| Crystal | Symmetry | System | Functional | Result | observed |
|---|---|---|---|---|---|
| V36MoRh17C18 | P-6m2, hexagonal | - | r2SCAN meta-GGA | density 7.89 g/cm³; energy above competing phases 16 meV/atom; cohesive energy 6.14 eV/atom; states at Fermi level 0.75 per eV per atom | - |
| CuGaSnS4 | P4122 | - | r2SCAN+rVV10 | bulk modulus 89 GPa | - |
| CrIr5 | C2/m, monoclinic | - | r2SCAN meta-GGA | bulk modulus 329 GPa | - |
| Pd2Si | I4/mmm | - | r2SCAN meta-GGA | density 8.71 g/cm³; energy above competing phases 61 meV/atom; cohesive energy 4.91 eV/atom; states at Fermi level 0.36 per eV per atom | Pd2Si (Fe2P type, P-62m): density = 9.589 g/cm³ (X-ray density) |
| TaRu3 | P63/mmc | (20-21) surface | r2SCAN meta-GGA | work function 4.73 eV | - |
| Zr5Sn3Si | P6_3/mcm, hexagonal | - | r2SCAN meta-GGA | formation energy -0.77 eV per atom | - |
| TaCo3Ga2 | P-3m1 | - | GGA-PBEsol | density 11.16 g/cm³; energy above competing phases 18 meV/atom; states at Fermi level 0.26 per eV per atom | - |
| HfTeSe | P3m1 | neutral Se vacancy, Se-rich | r2SCAN+rVV10 | formation energy 4.24 eV | - |